First-principles data

InPd6SbSr2 (C2/m, no. 12); r2SCAN meta-GGA; shortest Pd–Sb distance 2.61 Å; shortest Pd–In distance 2.66 Å; shortest Sr–Pd distance 3.28 Å